Task: estimate the PET-OMat-S+D3(BJ) (machine-learned potential) result for orthorhombic potassium cyanide (Pmmn) (under +6.75% shear between [001] and [100]).
Answer: strain energy 2.214 meV atom⁻¹ and shear stress 0.581 GPa